Computed values

LAK on r²SCAN geometries run on non-crystalline In-Ga oxide of metal composition In:Ga = 1:2, O vacancy holding one H (charge 0; with one electron trapped on metals) (remark: not checked against measurements; a learned potential made the glass; such forms are almost never the stable ones; some sites may ionize in a larger cell) finished: standard deviation of the whole ESR pattern from In, Ga and H hyperfine splittings (mean over 7 sites) = 458.1 mT, standard deviation of the whole ESR pattern from In, Ga and H hyperfine splittings (lowest of 7 sites) = 137.4 mT, standard deviation of the whole ESR pattern from In, Ga and H hyperfine splittings (highest of 7 sites) = 953.0 mT, scatter (1σ) of the standard deviation of the whole ESR pattern from In, Ga and H hyperfine splittings (over 7 sites) = 359.0 mT
r2SCAN run on amorphous InGaZnO4 of low density (5.24 g/cm³), O vacancy holding one H (charge 0; as H on metal; the missing O was bonded to 2 Ga and 1 Zn; nearest metals Ga at 1.8 Å, Ga at 2.0 Å, Zn at 2.3 Å, In at 3.4 Å and In at 3.9 Å) (remark: not checked against measurements; a learned potential made the glass; it may ionize in a larger cell; this form is never the stable one in HSE06) finished: standard deviation of the whole ESR pattern from In, Ga and H hyperfine splittings = 160.1 mT, standard deviation of the whole ESR pattern from In, Ga and H hyperfine splittings (without the nucleus that adds most) = 22.5 mT, participation ratio of the spin (as a share of a cell of about 170 atoms) = 0.025
HSE06 on r²SCAN geometries run on non-crystalline In-Zn oxide of metal composition In:Zn = 1:3, O vacancy (charge +1; the missing O was bonded to 1 In and 3 Zn; nearest metals Zn at 1.8 Å, Zn at 2.0 Å, Zn at 2.4 Å, In at 2.6 Å and Zn at 3.1 Å) (remark: not checked against measurements; a learned potential made the glass; it may ionize in a larger cell; this form is never the stable one in HSE06) finished: standard deviation of the whole ESR pattern from In, Ga and H hyperfine splittings = 18.6 mT, standard deviation of the whole ESR pattern from In, Ga and H hyperfine splittings (without the nucleus that adds most) = 15.1 mT, participation ratio of the spin (as a share of a cell of about 150 atoms) = 0.087
HSE06 on r²SCAN geometries run on amorphous Ga-Zn oxide (Ga:Zn = 1:1), O vacancy holding one H (charge 0; as H on metal; the missing O was bonded to 1 Ga and 3 Zn; nearest metals Zn at 1.7 Å, Zn at 2.0 Å, Ga at 2.2 Å, Zn at 2.7 Å and Ga at 3.3 Å) (remark: not checked against measurements; a learned potential made the glass; this form is never the stable one in HSE06) finished: standard deviation of the whole ESR pattern from In, Ga and H hyperfine splittings = 60.8 mT, standard deviation of the whole ESR pattern from In, Ga and H hyperfine splittings (without the nucleus that adds most) = 2.6 mT, participation ratio of the spin (as a share of a cell of about 160 atoms) = 0.036
LAK on r²SCAN geometries run on non-crystalline In–Ga–Zn oxide with [In]:[Ga]:[Zn] = 3:1:1, O vacancy (charge +1; the missing O was bonded to 4 In; nearest metals In at 2.1 Å, In at 2.2 Å, In at 2.6 Å, In at 2.6 Å and In at 3.7 Å) (remark: not checked against measurements; a learned potential made the glass; the structure isn't a minimum in HSE06; it may ionize in a larger cell; this form is never the stable one in HSE06) finished: standard deviation of the whole ESR pattern from In, Ga and H hyperfine splittings = 262.7 mT, standard deviation of the whole ESR pattern from In, Ga and H hyperfine splittings (without the nucleus that adds most) = 79.5 mT, participation ratio of the spin (as a share of a cell of about 170 atoms) = 0.070
LAK on r²SCAN geometries run on non-crystalline In–Ga–Zn oxide with [In]:[Ga]:[Zn] = 5:1:6, interstitial H (charge 0; as H on metal; nearest metals Zn at 1.7 Å, In at 2.5 Å, Zn at 3.1 Å, In at 3.1 Å and In at 3.3 Å) (remark: not checked against measurements; a learned potential made the glass; the structure isn't a minimum in HSE06; this form is never the stable one in HSE06) finished: standard deviation of the whole ESR pattern from In, Ga and H hyperfine splittings = 19.6 mT, standard deviation of the whole ESR pattern from In, Ga and H hyperfine splittings (without the nucleus that adds most) = 13.5 mT, participation ratio of the spin (as a share of a cell of about 160 atoms) = 0.031
HSE06 on r²SCAN geometries run on amorphous In-Zn oxide (In:Zn = 1:5), interstitial H (charge 0; as H on metal; nearest metals Zn at 1.7 Å, Zn at 1.8 Å, Zn at 2.9 Å, Zn at 3.2 Å and Zn at 3.2 Å) (remark: not checked against measurements; a learned potential made the glass; this form is never the stable one in HSE06) finished: standard deviation of the whole ESR pattern from In, Ga and H hyperfine splittings = 14.2 mT, standard deviation of the whole ESR pattern from In, Ga and H hyperfine splittings (without the nucleus that adds most) = 6.1 mT, participation ratio of the spin (as a share of a cell of about 150 atoms) = 0.048
LAK on r²SCAN geometries run on amorphous In-Ga-Zn oxide (In:Ga:Zn = 5:1:3), O vacancy (charge +1; the missing O was bonded to 3 In and 1 Zn; nearest metals Zn at 1.8 Å, In at 2.1 Å, In at 2.2 Å, In at 2.8 Å and Zn at 3.0 Å) (remark: not checked against measurements; a learned potential made the glass; it may ionize in a larger cell; this form is never the stable one in HSE06) finished: standard deviation of the whole ESR pattern from In, Ga and H hyperfine splittings = 151.5 mT, standard deviation of the whole ESR pattern from In, Ga and H hyperfine splittings (without the nucleus that adds most) = 34.6 mT, participation ratio of the spin (as a share of a cell of about 170 atoms) = 0.090
HSE06 on r²SCAN geometries run on amorphous In-Ga-Zn oxide (In:Ga:Zn = 2:1:2), O vacancy (charge +1; the missing O was bonded to 1 In, 1 Ga and 1 Zn; nearest metals Ga at 1.7 Å, Zn at 1.9 Å, In at 2.1 Å, Zn at 3.3 Å and In at 3.4 Å) (remark: not checked against measurements; a learned potential made the glass; this form is never the stable one in HSE06) finished: standard deviation of the whole ESR pattern from In, Ga and H hyperfine splittings = 67.3 mT, standard deviation of the whole ESR pattern from In, Ga and H hyperfine splittings (without the nucleus that adds most) = 28.1 mT, participation ratio of the spin (as a share of a cell of about 160 atoms) = 0.072
r2SCAN run on amorphous Ga-Zn oxide (Ga:Zn = 5:1), O vacancy (charge +1; the missing O was bonded to 2 Ga and 1 Zn; nearest metals Ga at 1.9 Å, Ga at 1.9 Å, Zn at 2.6 Å, Ga at 3.1 Å and Ga at 3.3 Å) (remark: not checked against measurements; a learned potential made the glass; this form is never the stable one in HSE06) finished: standard deviation of the whole ESR pattern from In, Ga and H hyperfine splittings = 41.3 mT, standard deviation of the whole ESR pattern from In, Ga and H hyperfine splittings (without the nucleus that adds most) = 27.2 mT, participation ratio of the spin (as a share of a cell of about 170 atoms) = 0.048
r2SCAN run on amorphous In-Ga-Zn oxide (In:Ga:Zn = 1:1:4), O vacancy (charge +1; the missing O was bonded to 2 Ga and 2 Zn; nearest metals Ga at 1.8 Å, Ga at 1.9 Å, Zn at 2.5 Å, Zn at 2.7 Å and Zn at 3.3 Å) (remark: not checked against measurements; a learned potential made the glass; it may ionize in a larger cell; this form is never the stable one in HSE06) finished: standard deviation of the whole ESR pattern from In, Ga and H hyperfine splittings = 88.1 mT, standard deviation of the whole ESR pattern from In, Ga and H hyperfine splittings (without the nucleus that adds most) = 41.2 mT, participation ratio of the spin (as a share of a cell of about 160 atoms) = 0.058
r2SCAN run on non-crystalline In–Ga–Zn oxide with [In]:[Ga]:[Zn] = 1:3:2, interstitial H (charge 0; as H on metal; nearest metals Zn at 1.9 Å, Zn at 2.5 Å, Ga at 2.5 Å, Zn at 2.7 Å and Ga at 3.0 Å) (remark: not checked against measurements; a learned potential made the glass; the structure isn't a minimum in HSE06; this form is never the stable one in HSE06) finished: standard deviation of the whole ESR pattern from In, Ga and H hyperfine splittings = 19.6 mT, standard deviation of the whole ESR pattern from In, Ga and H hyperfine splittings (without the nucleus that adds most) = 2.4 mT, participation ratio of the spin (as a share of a cell of about 170 atoms) = 0.029
LAK on r²SCAN geometries run on amorphous Ga2O3, interstitial H (charge 0; as unbonded H; nearest metals Ga at 2.6 Å, Ga at 2.9 Å, Ga at 2.9 Å, Ga at 2.9 Å and Ga at 3.0 Å) (remark: not checked against measurements; a learned potential made the glass; the structure isn't a minimum in HSE06; this form is never the stable one in HSE06) finished: standard deviation of the whole ESR pattern from In, Ga and H hyperfine splittings = 24.6 mT, standard deviation of the whole ESR pattern from In, Ga and H hyperfine splittings (without the nucleus that adds most) = 2.1 mT, participation ratio of the spin (as a share of a cell of about 180 atoms) = 0.013
r2SCAN run on non-crystalline In–Ga–Zn oxide with [In]:[Ga]:[Zn] = 1:2:1, O vacancy (charge +1; the missing O was bonded to 3 In; nearest metals In at 2.0 Å, In at 2.2 Å, In at 2.8 Å, Ga at 3.3 Å and Ga at 3.9 Å) (remark: not checked against measurements; a learned potential made the glass; this form is never the stable one in HSE06) finished: standard deviation of the whole ESR pattern from In, Ga and H hyperfine splittings = 315.9 mT, standard deviation of the whole ESR pattern from In, Ga and H hyperfine splittings (without the nucleus that adds most) = 107.0 mT, participation ratio of the spin (as a share of a cell of about 170 atoms) = 0.052
HSE06 on r²SCAN geometries run on amorphous Ga-Zn oxide (Ga:Zn = 1:5), O vacancy (charge +1; the missing O was bonded to 1 Ga and 3 Zn; nearest metals Ga at 1.7 Å, Zn at 1.9 Å, Zn at 2.2 Å, Zn at 2.7 Å and Zn at 3.3 Å) (remark: not checked against measurements; a learned potential made the glass; the structure isn't a minimum in HSE06; this form is never the stable one in HSE06) finished: standard deviation of the whole ESR pattern from In, Ga and H hyperfine splittings = 20.3 mT, standard deviation of the whole ESR pattern from In, Ga and H hyperfine splittings (without the nucleus that adds most) = 0.2 mT, participation ratio of the spin (as a share of a cell of about 150 atoms) = 0.064
LAK on r²SCAN geometries run on amorphous In-Ga-Zn oxide (In:Ga:Zn = 1:4:1), O vacancy holding one H (charge 0; as H on metal; the missing O was bonded to 1 In, 1 Ga and 2 Zn; nearest metals Zn at 1.7 Å, Zn at 1.9 Å, Ga at 2.2 Å, In at 2.4 Å and Ga at 3.5 Å) (remark: not checked against measurements; a learned potential made the glass; this form is never the stable one in HSE06) finished: standard deviation of the whole ESR pattern from In, Ga and H hyperfine splittings = 71.8 mT, standard deviation of the whole ESR pattern from In, Ga and H hyperfine splittings (without the nucleus that adds most) = 11.7 mT, participation ratio of the spin (as a share of a cell of about 170 atoms) = 0.040